Calculations on the (110) surface of ordered MgSe0.5Te0.5 [I-42d] (4.4 Å thick film) with MACE-MPA-0 (machine-learned potential) yield a surface energy of 0.32 J/m².

With DFT (PBEsol), we obtain for a neutral Ir-on-Cr antisite (Ir_Cr) in Pt2IrCr [P4/mmm] (supercell of 32 atoms) a density of states within about 0.4 eV of the Fermi level of 1.111 states/eV per atom, a spin polarisation near the Fermi level of 34.78 %, a net spin moment of the cell of 14.44 μB and a largest spin moment on one atom of 2.406 μB.

Calculations on HgCdBaCs2S4 [Cm] with hybrid DFT (HSE06) yield a calculated band gap of 2.34 eV.

Calculations on a neutral missing P atom (v_P) (site 1 of 6) in ordered In0.375Al0.625P0.75Sb0.25 [Cm] (supercell of 48 atoms) with DFT (r2SCAN) yield a mean outward shift of the defect site's first shell of neighbours of -0.089 Å and a largest shift of a host atom of 0.671 Å.

With DFT (r2SCAN), we obtain for Zr2PdNi3In2 [P-4m2] a density of states within about 0.4 eV of the Fermi level of 0.673 states/eV per atom.

With EV93, we obtain for the (11-20) surface of Y2SnC [P63/mmc] (5.4 Å film) (remark: doubtful) a density of states within about 0.2 eV of the Fermi level of 0.545 states/eV per atom.

Calculations on a neutral Ca interstitial (Ca_i) in SnCa3Se4 [Cmmm] (supercell of 32 atoms) with DFT (r2SCAN) yield a largest shift of a host atom of 1.267 Å.

Calculations on the (010) surface of MgCdHgTe3 [Cm] (6.9 Å film) with DFT (r2SCAN) yield an electron affinity of 3.61 eV.

With mTASK, we obtain for the (111) surface of MnRb2I6 [Fm-3m] (19.2 Å thick film) a net magnetic moment of 0.33 μB per atom.

Calculations on juangodoyite CuNa2C2O6 [P21/c] with hybrid DFT (HSE06) (remark: doubtful) yield a calculated widest gap near the Fermi level of 3.740 eV.

Calculations on a neutral missing S atom (v_S) (next to 3 Ta) in WTaS4 [P-6m2] (supercell of 24 atoms) with LAK yield a density of states within about 0.4 eV of the Fermi level of 0.197 states/eV per atom.

With DFT (r2SCAN), we obtain for a substitutional Ge impurity at the Sb site (Ge_Sb) in a sheet of BiSbSeTe2 (substituted fraction x = 1/7) (remark: doubtful) a work function of 5.29 eV.

Calculations on AgPdAuSn4 [P2/m] with hybrid DFT (HSE06) yield a density of states within about 0.4 eV of the Fermi level of 0.324 states/eV per atom.

Calculations on Co3Pt4Cu [P4/mmm] with r²SCAN+rVV10 yield a net magnetic moment of 0.95 μB per atom.

With r²SCAN+D3(BJ), we obtain for a 2D sheet of In2Po5 [C2/m] (2-layer) a cleavage energy of 0.36 J/m².

With HISS+SOC, we obtain for the (11-20) surface of Hf2CN4 [P-3m1] (3.5 Å thick film) an electron affinity of 2.66 eV.